formula & theory & mean density of states in a window of roughly ±0.4 eV centred on EF [states/eV per atom] \\
\hline
CaF2-type platinum dialuminide & DFT-LDA & 0.381 \\